HSE06 predicts that Mg4TeSe3 in R3m has a calculated E_g (direct) of 2.46 eV and a calculated E_g^SOC of 2.16 eV.
r2SCAN predicts that a (10-10) slab of Mg2Sr Laves phase has a WF of 2.77 eV.
r2SCAN+rVV10 predicts that Ga2Ca3Si3O12 garnet has a bulk modulus of 168 GPa.
r2SCAN predicts that GaTi4N2 in P6_3/mmc has an E_form of -1.35 eV/atom.
r2SCAN gives BT4 in Pmmn a net magnetic moment μ of 0.00 μB per atom.
LDA predicts that diamond-cubic germanium in Fd-3m has a crystal density of 5.43 g/cm3, an energy relative to competing phases of 0 meV/atom and a total density of states (TDOS) at E_F of 0.01 per eV per atom. Measurements on it find a density of 5.33 g/cm³ (300 K, intrinsic).
r2SCAN gives Zn4Pt4La3 in Immm a crystal density of 10.78 g/cm3, an energy relative to competing phases of -21 meV/atom, a cohesive energy per atom of 4.63 eV/atom and a total density of states (TDOS) at E_F of 0.49 per eV per atom.
r2SCAN+U predicts that a neutral vacant manganese site (VMn) in Mn8Sr16O29 in P1 has a vacancy-induced change in total magnetic moment of 5 Bohr magnetons.
the study of a defect (r2SCAN+rVV10, against HSE06's band edges) predicts that calcium in an interstitial position (Ca_i) in BiGa2P in I-42d has a mid-gap defect formation energy in the most favourable chemical-potential limit of 2.18 eV and an interstitial E_f at E_F = E_g/2 (elemental chemical potential) of 0.03 eV.
r2SCAN gives MgLi2SiSe4 in Pmn2_1 a bulk modulus of 37 GPa.
HSE06 gives MnHgTeO6 in P312 (remark: the magnetic order is undecided) a net magnetic moment μ of 0.00 μB per atom.
r2SCAN predicts that a (210) slab of warwickite MgGaO4B has a surface energy σ of 0.87 J/m2.
PBEsol predicts that NiZr4P in P4/mcc has a crystal density of 7.02 g/cm3, an energy relative to competing phases of 72 meV/atom and a total density of states (TDOS) at E_F of 0.93 per eV per atom.
r2SCAN predicts that IrRuO4 in Cmmm has a V/N of 10.5 Å³/atom.
r2SCAN predicts that Al6Co5 in Immm has a V/N of 12.2 Å³/atom.
HSEsol predicts that GaHg12Cs12Sb11Se36 in Cm has a net magnetic moment μ of 0.00 μB per atom.